Calculated properties

* Ba2Ag3In2 (#63): r2SCAN meta-GGA crystal density 6.80 g/cm^3, ΔE vs. competing phases 47 meV/atom, cohesive energy 2.86 eV atom⁻¹, total density of states (TDOS) at E_F 0.49 per eV per atom
* Ca2InN (#63): r2SCAN meta-GGA crystal density 3.95 g/cm^3, ΔE vs. competing phases -15 meV/atom, cohesive energy 3.68 eV atom⁻¹, total density of states (TDOS) at E_F 0.28 per eV per atom [observed: Ca2InN (orthorhombic): density = 3.915 g/cm³ (single crystal, 160 K, X-ray density from lattice parameters)]
* Ba2Hg3Tl3 (#187): r2SCAN meta-GGA crystal density 9.61 g/cm^3, ΔE vs. competing phases 38 meV/atom, cohesive energy 1.88 eV atom⁻¹, total density of states (TDOS) at E_F 0.73 per eV per atom
* TlZnGaO4 (#160): r2SCAN meta-GGA crystal density 7.83 g/cm^3, ΔE vs. competing phases 41 meV/atom, cohesive energy 4.02 eV atom⁻¹
* Sc3CO2 (#71): r2SCAN meta-GGA crystal density 4.29 g/cm^3, ΔE vs. competing phases -47 meV/atom, cohesive energy 6.78 eV atom⁻¹, total density of states (TDOS) at E_F 0.22 per eV per atom
* chromium tantalate (#109): r2SCAN meta-GGA crystal density 7.57 g/cm^3, ΔE vs. competing phases -17 meV/atom, cohesive energy 6.64 eV atom⁻¹
* La2Rh2Ge (#15): r2SCAN meta-GGA crystal density 8.45 g/cm^3, ΔE vs. competing phases 40 meV/atom, cohesive energy 5.41 eV atom⁻¹, total density of states (TDOS) at E_F 0.68 per eV per atom
* SnSe3 (P21/m): optB86b-vdW crystal density 5.36 g/cm^3, ΔE vs. competing phases 85 meV/atom, total density of states (TDOS) at E_F 0.09 per eV per atom
* Na2Au3Sn5 (#36): r2SCAN meta-GGA crystal density 8.65 g/cm^3, ΔE vs. competing phases 11 meV/atom, cohesive energy 3.12 eV atom⁻¹, total density of states (TDOS) at E_F 0.24 per eV per atom
* YSc2Te4 (#12): r2SCAN+rVV10 crystal density 5.38 g/cm^3, ΔE vs. competing phases 27 meV/atom, cohesive energy 4.76 eV atom⁻¹, total density of states (TDOS) at E_F 0.51 per eV per atom
* NaSm3Ti2Sb2O14 (#13): r2SCAN meta-GGA crystal density 6.28 g/cm^3, ΔE vs. competing phases -11 meV/atom
* La7Pb3O2 (#65): r2SCAN+rVV10 crystal density 8.36 g/cm^3, ΔE vs. competing phases 52 meV/atom, cohesive energy 5.22 eV atom⁻¹, total density of states (TDOS) at E_F 0.70 per eV per atom
* CuInGeS4 (#82): r2SCAN meta-GGA crystal density 4.02 g/cm^3, ΔE vs. competing phases -5 meV/atom, cohesive energy 3.69 eV atom⁻¹ [observed: CuInGeS4 (tetragonal): density = 4.09 g/cm³ (calculated from lattice parameters, X-ray)]
* ordered BeTe0.6Se0.4 (#119): r2SCAN meta-GGA crystal density 4.75 g/cm^3, ΔE vs. competing phases 34 meV/atom, cohesive energy 3.71 eV atom⁻¹
* DyCo2Ge2 (I4/mmm): DFT (PBEsol) crystal density 9.31 g/cm^3, ΔE vs. competing phases -77 meV/atom, total density of states (TDOS) at E_F 0.59 per eV per atom
* SrZnGe (#187): r2SCAN meta-GGA crystal density 5.07 g/cm^3, ΔE vs. competing phases 30 meV/atom, cohesive energy 2.98 eV atom⁻¹, total density of states (TDOS) at E_F 0.34 per eV per atom
* Si2Se (#63): r2SCAN+D4 crystal density 3.26 g/cm^3, ΔE vs. competing phases 53 meV/atom
* KSmO2 (R-3m): r2SCAN meta-GGA crystal density 5.39 g/cm^3, ΔE vs. competing phases -129 meV/atom [observed: density = 5.45 g/cm³ (α-NaFeO2 type, X-ray density)]
* Ti8Si (I4/mmm): r2SCAN meta-GGA crystal density 4.61 g/cm^3, ΔE vs. competing phases 78 meV/atom, cohesive energy 4.84 eV atom⁻¹, total density of states (TDOS) at E_F 1.28 per eV per atom
* Ga2PbTe (#122): HSE06+D3 crystal density 6.57 g/cm^3, ΔE vs. competing phases 201 meV/atom
* Hf2CoIn (P4/mmm): DFT (PBEsol) crystal density 12.20 g/cm^3, ΔE vs. competing phases 89 meV/atom, total density of states (TDOS) at E_F 1.06 per eV per atom
* anti-CdCl2-type diyttrium carbide: optB86b-vdW crystal density 4.67 g/cm^3
* K2Zr2O5 (#52): r2SCAN meta-GGA crystal density 4.10 g/cm^3, ΔE vs. competing phases 13 meV/atom, cohesive energy 6.10 eV atom⁻¹ [observed: density = 4.08 g/cm³ (β, single crystal, X-ray density)]
* Fe9Ga2O12 (#2): r2SCAN+U crystal density 5.85 g/cm^3, ΔE vs. competing phases 53 meV/atom
* CaZn7O8 (#156): HSE06 hybrid DFT crystal density 5.19 g/cm^3, ΔE vs. competing phases 35 meV/atom
* TiMnFe4 (#216): r2SCAN meta-GGA crystal density 7.02 g/cm^3, ΔE vs. competing phases -8 meV/atom, cohesive energy 4.55 eV atom⁻¹, total density of states (TDOS) at E_F 0.43 per eV per atom
* UAlGe2 (P4/mmm): r2SCAN meta-GGA crystal density 8.97 g/cm^3, ΔE vs. competing phases -25 meV/atom, cohesive energy 4.56 eV atom⁻¹, total density of states (TDOS) at E_F 0.61 per eV per atom
* Ta2Ni9Cu (#123): r2SCAN meta-GGA crystal density 11.41 g/cm^3, ΔE vs. competing phases 14 meV/atom, cohesive energy 5.35 eV atom⁻¹, total density of states (TDOS) at E_F 0.44 per eV per atom
* TiTaSe4 (#10): r2SCAN+D4 crystal density 6.71 g/cm^3, ΔE vs. competing phases 4 meV/atom, total density of states (TDOS) at E_F 0.38 per eV per atom
* LiHgVO4 (#63): r2SCAN+U crystal density 5.84 g/cm^3, ΔE vs. competing phases 26 meV/atom
* Er2GaTe (#12): r2SCAN meta-GGA crystal density 8.09 g/cm^3, ΔE vs. competing phases 217 meV/atom, total density of states (TDOS) at E_F 0.55 per eV per atom
* TaN (P-62m): r2SCAN meta-GGA crystal density 14.25 g/cm^3, ΔE vs. competing phases -108 meV/atom, cohesive energy 7.73 eV atom⁻¹, total density of states (TDOS) at E_F 0.08 per eV per atom [observed: density = 13800 kg/m³, or 13.8 g/cm³ (ε, hexagonal), cohesive energy = 7.8 eV per atom (hexagonal, atomization enthalpy at 298 K, thermochemical cycle)]